Relaxed structures from a DFT study of these cases:
- interstitial B in Ru2Al3 (I4/mmm)
- a neutral Al vacancy in Ru2Al3 (I4/mmm); the lowest of the inequivalent Al sites
- B trapped at a vacancy of Al in Ru2Al3 (I4/mmm); the lowest of the inequivalent Al sites
- a neutral Ru vacancy in Ru2Al3 (I4/mmm)
- B trapped at a vacancy of Ru in Ru2Al3 (I4/mmm)
- B migration by the interstitial mechanism in Ru2Al3 (I4/mmm)

They can include metastable forms, forms that only their symmetry keeps from distorting, and reference structures, such as a clean host or a free molecule. Many lattices were held, and may come from another functional. Learned potentials proposed many of the starting structures, and made any amorphous part.

A supercell (75 Al, 1 B and 50 Ru atoms), relaxed in r2SCAN:
126
Lattice="7.6993 -7.6993 -7.1388 7.6993 7.6993 7.1388 -7.6993 -7.6993 7.1388" pbc="T T T"
Ru 6.146 -6.157 -5.624
Ru 9.239 -6.148 -5.626
Al 7.69 -7.679 -4.371
Al 3.091 -9.251 -2.759
Al 3.09 -6.179 -2.769
Al 6.136 -6.128 -2.789
Al 9.239 -6.128 -2.795
Al 3.065 -3.08 -2.764
Al 6.141 -3.08 -2.777
Al 9.239 -3.079 -2.782
Ru 4.634 -7.702 -1.516
Ru 7.674 -7.65 -1.549
Ru 4.608 -4.615 -1.513
Ru 7.69 -4.606 -1.524
Ru 10.788 -4.607 -1.524
Al 0 -15.388 -0.001
Al 3.088 -9.239 -0.001
Al 6.163 -9.209 -0.001
Al 3.08 -6.17 -0.001
Al 6.149 -6.138 -0.001
Al 9.239 -6.072 -0.001
Al 0.016 -3.08 -0.001
Al 3.064 -3.08 -0.001
Al 6.155 -3.08 -0.001
Al 9.239 -3.079 -0.001
Al 9.239 -0.087 -0.001
Al 6.149 -0.022 -0.001
Al 12.329 -0.021 -0.001
Ru -1.575 -10.779 1.507
Ru 1.54 -10.779 1.504
Ru -1.554 -7.702 1.515
Ru 1.54 -7.711 1.513
Ru 4.634 -7.702 1.515
Ru 7.674 -7.65 1.548
Ru -1.529 -4.615 1.511
Ru 1.539 -4.632 1.52
Ru 4.608 -4.615 1.511
Ru 7.69 -4.606 1.523
Ru 10.788 -4.606 1.523
Ru 7.69 -1.553 1.523
Ru 10.788 -1.553 1.523
Ru -1.528 -1.544 1.511
Ru 1.54 -1.528 1.521
Ru 4.608 -1.545 1.512
Ru 4.633 1.542 1.515
Ru 7.674 1.491 1.548
Ru 10.804 1.491 1.548
Al -0.011 -12.306 2.757
Al -0.011 -9.252 2.757
Al 3.091 -9.252 2.757
Al -0.01 -6.179 2.767
Al 3.089 -6.179 2.768
Al 6.136 -6.128 2.787
Al 9.239 -6.128 2.794
Al 0.015 -3.08 2.762
Al 3.064 -3.08 2.762
Al 6.141 -3.08 2.775
Al 9.239 -3.08 2.78
Al 3.089 0.02 2.768
Al 6.135 -0.032 2.787
Al 9.239 -0.032 2.794
Al 12.343 -0.031 2.787
Al 1.54 -7.731 4.343
Al 1.539 -4.657 4.348
Al 1.539 -1.503 4.348
Al -4.61 -7.68 4.37
Al -1.564 -7.731 4.35
Al 4.643 -7.731 4.35
Al 7.69 -7.679 4.37
Al -4.609 -4.607 4.38
Al -1.52 -4.616 4.366
Al 4.599 -4.615 4.366
Al 7.688 -4.607 4.38
Al 7.688 -1.552 4.38
Al -1.52 -1.544 4.366
Al 4.599 -1.544 4.366
Al 7.689 1.52 4.37
Al 4.643 1.571 4.35
Al 4.638 4.62 4.362
Al 7.714 4.619 4.375
Ru -0.009 -9.252 5.614
Ru 3.089 -9.252 5.614
Ru -3.091 -9.244 5.626
Ru -3.066 -6.157 5.623
Ru -0.025 -6.209 5.59
Ru 3.105 -6.208 5.589
Ru 6.146 -6.157 5.623
Ru 9.239 -6.148 5.624
Ru -3.044 -3.08 5.63
Ru 6.123 -3.08 5.63
Ru 9.239 -3.08 5.632
Ru 3.105 0.049 5.589
Ru 6.145 -0.003 5.622
Ru 9.239 -0.011 5.624
Ru 6.171 3.084 5.626
Ru 9.239 3.068 5.617
Ru 0.052 -3.08 5.679
Ru 3.026 -3.08 5.68
Al -4.619 -7.689 7.138
Al 1.54 -5.103 7.138
Al -4.612 -4.62 7.138
Al -1.536 -4.649 7.138
Al 4.615 -4.649 7.138
Al 7.692 -4.62 7.138
B 1.54 -3.081 7.138
Al 4.615 -1.511 7.138
Al 7.691 -1.539 7.138
Al 1.54 -1.056 7.139
Al 7.699 1.529 7.138
Al 4.63 1.561 7.138
Al 4.624 4.62 7.138
Ru -3.043 -3.08 8.646
Ru 0.052 -3.08 8.597
Ru 3.027 -3.08 8.598
Ru 3.105 0.049 8.687
Al 1.539 -4.657 9.929
Al -4.608 -4.607 9.896
Al -1.52 -4.616 9.91
Al 4.599 -4.615 9.91
Al -1.519 -1.544 9.91
Al 1.54 -1.503 9.929
Al 4.599 -1.544 9.91
Al 4.643 1.571 9.926
Al 4.638 4.62 9.914
Ru -1.528 -1.544 12.765
Ru 1.54 -1.528 12.756

A supercell (74 Al, 1 B and 50 Ru atoms), relaxed in r2SCAN:
125
Lattice="7.6993 -7.6993 -7.1388 7.6993 7.6993 7.1388 -7.6993 -7.6993 7.1388" pbc="T T T"
Ru 6.16 -9.235 -5.623
Ru 9.236 -6.16 -5.623
Ru 6.141 -6.141 -5.607
Al 7.68 -7.679 -4.361
Al 3.08 -9.233 -2.767
Al 6.153 -9.235 -2.771
Al 3.08 -6.184 -2.79
Al 9.236 -6.152 -2.771
Al 6.125 -6.124 -2.789
Al 6.185 -3.08 -2.79
Al 9.234 -3.08 -2.767
B 3.08 -3.08 -2.074
Ru 4.545 -4.544 -1.558
Ru 4.621 -7.679 -1.514
Ru 7.684 -7.683 -1.524
Ru 7.68 -4.62 -1.514
Al 3.08 -9.233 0.001
Al 0.003 -6.157 0.004
Al 3.08 -6.161 0.002
Al 6.158 -6.157 0.004
Al -0.001 -3.079 0.002
Al 6.162 -3.08 0.001
Al 9.234 -3.08 0.001
Al 0.003 -0.002 0.004
Al 3.081 0.002 0.002
Al 6.158 -0.002 0.004
Al 3.08 -3.08 0.154
Ru -1.56 -10.779 1.527
Ru 1.538 -10.779 1.514
Ru -1.558 -7.718 1.532
Ru 1.536 -7.699 1.516
Ru 4.624 -7.698 1.515
Ru -1.539 -4.623 1.516
Ru 1.53 -4.629 1.526
Ru 4.63 -4.63 1.526
Ru 7.7 -4.623 1.516
Ru 1.531 -1.53 1.525
Ru 4.63 -1.53 1.526
Ru 7.7 -1.536 1.515
Ru 10.78 -1.537 1.513
Ru 4.624 1.54 1.515
Ru 7.718 1.558 1.532
Ru 10.779 1.56 1.527
Al 0.001 -12.32 2.766
Al 0.001 -9.238 2.766
Al 3.081 -9.241 2.771
Al -0.02 -6.179 2.778
Al 3.08 -6.168 2.775
Al 6.18 -6.179 2.778
Al -0.008 -3.079 2.775
Al 3.08 -3.08 2.818
Al 6.169 -3.08 2.775
Al 9.242 -3.08 2.771
Al 3.08 0.009 2.775
Al 6.18 0.02 2.778
Al 9.238 -0.001 2.766
Al 12.32 0 2.766
Al -4.619 -7.675 4.349
Al 7.735 1.575 4.35
Al 7.675 4.62 4.349
Al -1.575 -7.735 4.35
Al 1.537 -7.706 4.368
Al 4.624 -7.706 4.368
Al -4.619 -4.625 4.372
Al -1.546 -4.623 4.368
Al 1.524 -4.635 4.352
Al 4.636 -4.636 4.352
Al 7.707 -4.623 4.368
Al 1.524 -1.524 4.352
Al 4.636 -1.524 4.352
Al 7.707 -1.536 4.368
Al 4.624 1.547 4.368
Al 4.626 4.62 4.372
Ru -3.155 -9.315 5.581
Ru -0.019 -9.239 5.625
Ru 3.081 -9.241 5.628
Ru -3.079 -6.179 5.626
Ru -0.015 -6.175 5.615
Ru 3.08 -6.164 5.616
Ru 6.176 -6.175 5.615
Ru -3.081 -3.08 5.628
Ru -0.004 -3.079 5.616
Ru 3.08 -3.08 5.556
Ru 6.165 -3.08 5.616
Ru 9.242 -3.08 5.628
Ru 3.081 0.005 5.616
Ru 6.176 0.016 5.615
Ru 9.239 0.02 5.626
Ru 3.08 3.082 5.628
Ru 6.18 3.08 5.625
Ru 9.315 3.155 5.581
Al 1.538 -7.691 7.141
Al 4.623 -7.691 7.141
Al 1.509 -4.651 7.114
Al 4.651 -4.651 7.114
Al -4.619 -4.625 7.14
Al -1.531 -4.622 7.141
Al 7.692 -4.622 7.141
Al -1.531 -1.537 7.141
Al 1.509 -1.508 7.114
Al 4.651 -1.509 7.114
Al 7.692 -1.537 7.141
Al 1.538 1.532 7.141
Al 4.623 1.532 7.141
Al 4.626 4.62 7.14
Ru 3.08 -3.08 8.445
Ru -3.076 -3.079 8.652
Ru 0.021 -3.079 8.666
Ru 0.019 -0.018 8.671
Ru 3.08 -0.021 8.666
Ru 3.081 3.077 8.652
Al -4.619 -4.618 9.91
Al -1.54 -4.62 9.905
Al 1.628 -4.532 9.929
Al 4.532 -4.532 9.929
Al 1.628 -1.628 9.929
Al 4.532 -1.628 9.929
Al -1.54 -1.539 9.905
Al 1.54 1.54 9.905
Al 4.621 1.54 9.905
Al 4.619 4.62 9.91
Al 0.036 -0.035 11.489
Ru 1.615 -1.615 12.719
Ru -1.519 -1.539 12.764
Ru 1.54 1.52 12.764

A supercell (75 Al, 1 B and 49 Ru atoms), relaxed in r2SCAN:
125
Lattice="7.6993 -7.6993 -7.1388 7.6993 7.6993 7.1388 -7.6993 -7.6993 7.1388" pbc="T T T"
Al 7.634 -7.622 -4.424
Al 3.095 -9.226 -2.791
Al 6.171 -9.216 -2.771
Al 3.125 -6.159 -2.77
Al 9.208 -6.159 -2.78
Al 3.094 -3.092 -2.791
Al 6.171 -3.103 -2.771
Al 9.187 -3.132 -2.814
Al 6.166 -6.159 -2.636
Ru 4.62 -10.774 -1.533
Ru 4.621 -7.706 -1.485
Ru 7.699 -7.697 -1.466
Ru 4.621 -4.613 -1.485
Ru 7.699 -4.621 -1.466
Ru 10.768 -4.628 -1.537
Al 12.183 -0.298 -0.098
Al 0.062 -12.264 -0.009
Al 3.085 -12.287 -0.011
Al 3.066 -9.254 0.002
Al 0.031 -9.226 -0.016
Al 0.016 -6.159 -0.013
Al 3.072 -6.159 0.008
Al 6.146 -6.159 0.03
Al 0.031 -3.093 -0.016
Al 3.066 -3.064 0.002
Al 6.156 -3.062 0.007
Al 9.242 -3.08 -0.002
Al 0.06 -0.054 -0.009
Al 3.085 -0.031 -0.011
Al 6.163 -0.017 -0.009
Al 9.234 -0.023 -0.02
Ru 10.911 1.54 1.446
Ru -1.543 -10.769 1.489
Ru 1.512 -10.802 1.521
Ru -1.546 -7.696 1.494
Ru 1.534 -7.699 1.515
Ru 4.612 -7.707 1.525
Ru 7.693 -7.7 1.519
Ru -1.546 -4.623 1.495
Ru 1.535 -4.619 1.515
Ru 4.612 -4.612 1.525
Ru 7.693 -4.619 1.519
Ru 10.77 -4.621 1.523
Ru -1.541 -1.552 1.491
Ru 1.512 -1.517 1.521
Ru 4.619 -1.534 1.518
Ru 7.71 -1.538 1.516
Ru 10.776 -1.547 1.534
Ru 1.557 1.54 1.493
Ru 4.638 1.54 1.491
Ru 7.741 1.54 1.498
Al -0.065 -12.395 2.715
Al 6.154 -6.159 2.713
Al 12.384 0.009 2.73
Al 3.063 -9.254 2.781
Al -0.012 -9.231 2.768
Al -0.013 -6.159 2.756
Al 3.08 -6.159 2.776
Al 9.22 -6.159 2.779
Al -0.011 -3.088 2.769
Al 3.063 -3.064 2.781
Al 6.163 -3.076 2.775
Al 9.225 -3.094 2.792
Al 3.084 0.016 2.767
Al 6.172 0.013 2.754
Al 9.254 0.013 2.767
Al 1.487 -1.486 4.325
Al 4.625 -1.517 4.341
Al 4.624 4.598 4.341
Al -4.626 -7.689 4.364
Al -1.541 -7.692 4.37
Al 1.528 -7.687 4.351
Al 4.633 -7.685 4.364
Al 7.662 -7.675 4.39
Al -4.626 -4.63 4.364
Al -1.541 -4.626 4.37
Al 1.528 -4.632 4.351
Al 4.632 -4.633 4.363
Al 7.662 -4.643 4.389
Al 7.707 -1.521 4.35
Al 4.627 1.54 4.361
Al 7.713 1.54 4.36
Al 7.707 4.602 4.35
Ru 3.037 -9.286 5.556
Ru -3.079 -9.244 5.606
Ru -0.003 -9.248 5.605
Ru -3.089 -6.159 5.627
Ru -0.001 -6.159 5.63
Ru 3.084 -6.159 5.627
Ru 9.204 -6.159 5.649
Ru -0.003 -3.071 5.605
Ru 6.162 -3.064 5.62
Ru 9.238 -3.073 5.596
Ru 3.036 -3.032 5.555
Ru 3.068 0.009 5.601
Ru 6.167 0.006 5.617
Ru 9.258 0.007 5.605
Ru 6.167 3.075 5.617
Ru 9.258 3.073 5.605
Ru 6.078 -6.158 5.973
Al 4.48 -4.32 7.039
Al -1.536 -4.602 7.129
Al 1.534 -4.596 7.118
Al -1.543 -1.557 7.146
Al 1.542 -1.539 7.137
Al 4.585 -1.501 7.12
Al 1.556 1.54 7.146
Al 4.598 1.54 7.127
Al 4.585 4.581 7.121
B 5.184 -6.155 7.871
Ru -3.081 -3.085 8.657
Ru 0.011 -3.081 8.655
Ru 3.076 -3.071 8.673
Ru 3.071 0.002 8.662
Al -4.615 -4.635 9.906
Al -1.527 -4.632 9.893
Al 1.555 -4.632 9.906
Al 4.684 -4.628 9.869
Al -1.537 -1.542 9.914
Al 1.526 -1.525 9.931
Al 4.627 -1.529 9.919
Al 4.618 1.54 9.903
Al 4.627 4.609 9.919
Ru 1.538 -1.546 12.735
Ru -1.537 -1.555 12.759

A supercell (75 Al, 1 B and 49 Ru atoms), relaxed in r2SCAN:
125
Lattice="7.6993 -7.6993 -7.1388 7.6993 7.6993 7.1388 -7.6993 -7.6993 7.1388" pbc="T T T"
Ru 6.16 -9.138 -5.608
Ru 9.138 -6.159 -5.608
Al 3.09 -9.229 -2.771
Al 3.056 -6.159 -2.775
Al 3.09 -3.09 -2.771
Al 6.16 -3.056 -2.774
Al 9.229 -3.09 -2.771
B 6.159 -6.16 -2.06
Ru 4.693 -7.626 -1.565
Ru 7.626 -7.626 -1.565
Ru 4.693 -4.692 -1.565
Ru 7.626 -4.692 -1.565
Ru 4.622 -10.758 -1.516
Ru 10.759 -4.621 -1.515
Al 0.11 -12.208 -0.074
Al 0.11 -0.11 -0.074
Al 12.209 -0.11 -0.074
Al 3.078 -12.306 -0.007
Al 0.012 -9.241 -0.007
Al 3.085 -9.234 0.005
Al 0.013 -6.159 -0.004
Al 3.072 -6.159 0.007
Al 0.013 -3.077 -0.007
Al 3.085 -3.084 0.005
Al 6.159 -3.072 0.007
Al 9.235 -3.084 0.005
Al 12.307 -3.077 -0.007
Al 3.078 -0.012 -0.007
Al 6.16 -0.012 -0.004
Al 9.241 -0.012 -0.007
Al 6.16 -6.159 0.145
Ru -1.54 -10.88 1.531
Ru 1.525 -10.793 1.523
Ru 4.614 -10.781 1.518
Ru -1.54 -7.714 1.501
Ru 1.537 -7.705 1.519
Ru 4.614 -7.705 1.525
Ru -1.539 -4.604 1.501
Ru 1.537 -4.613 1.518
Ru 4.614 -4.614 1.524
Ru 7.705 -4.613 1.524
Ru 10.783 -4.613 1.518
Ru 1.525 -1.525 1.523
Ru 4.614 -1.536 1.518
Ru 7.705 -1.536 1.518
Ru 10.794 -1.525 1.522
Ru 4.605 1.541 1.501
Ru 7.715 1.54 1.5
Ru 10.881 1.54 1.531
Al 3.072 -12.325 2.762
Al -0.007 -9.247 2.762
Al 3.07 -9.249 2.78
Al -0.009 -6.159 2.764
Al 3.071 -6.159 2.775
Al 6.16 -6.159 2.777
Al -0.006 -3.071 2.762
Al 3.07 -3.069 2.78
Al 6.16 -3.07 2.775
Al 9.25 -3.069 2.78
Al 12.326 -3.071 2.762
Al 3.072 0.007 2.762
Al 6.16 0.01 2.764
Al 9.248 0.007 2.762
Al 0.006 -12.312 2.853
Al 0.007 -0.006 2.853
Al 12.313 -0.007 2.852
Al -4.604 -7.699 4.36
Al -1.54 -7.707 4.368
Al 1.525 -7.699 4.36
Al 4.622 -7.697 4.365
Al 7.698 -7.697 4.365
Al -4.604 -4.619 4.36
Al -1.539 -4.612 4.368
Al 1.526 -4.619 4.36
Al 4.621 -4.621 4.365
Al 7.698 -4.621 4.365
Al -1.539 -1.563 4.364
Al 1.53 -1.529 4.368
Al 4.62 -1.525 4.359
Al 7.699 -1.525 4.36
Al 1.564 1.54 4.364
Al 4.612 1.54 4.368
Al 7.707 1.54 4.368
Al 4.62 4.605 4.36
Al 7.7 4.605 4.36
Ru -3.077 -9.259 5.623
Ru -0.002 -9.259 5.623
Ru 3.06 -9.258 5.596
Ru -3.075 -6.159 5.626
Ru -0.004 -6.159 5.626
Ru 3.075 -6.159 5.629
Ru -0.002 -3.059 5.623
Ru 3.06 -3.059 5.596
Ru 6.16 -3.074 5.629
Ru 9.259 -3.059 5.596
Ru 3.059 0.003 5.623
Ru 6.16 0.005 5.627
Ru 9.26 0.002 5.623
Ru 6.16 3.076 5.626
Ru 9.26 3.078 5.623
Ru 6.16 -6.159 5.752
Al -1.539 -4.607 7.135
Al 1.542 -4.607 7.132
Al 4.51 -4.509 7.065
Al -1.539 -1.547 7.146
Al 1.536 -1.535 7.144
Al 4.607 -1.542 7.132
Al 1.548 1.54 7.145
Al 4.608 1.54 7.135
Al 6.16 -6.159 8.374
Ru 0.006 -3.083 8.657
Ru 3.095 -3.094 8.661
Ru 0.006 -0.005 8.663
Ru 3.083 -0.006 8.657
Al -1.539 -4.628 9.903
Al 1.549 -4.626 9.901
Al -1.539 -1.549 9.914
Al 1.55 -1.55 9.919
Al 4.626 -1.548 9.901
Al 1.55 1.54 9.914
Al 4.629 1.54 9.903
Al 4.614 -4.613 9.991
Ru 1.56 -1.559 12.735
Ru -1.539 -1.544 12.767
Ru 1.546 1.54 12.768
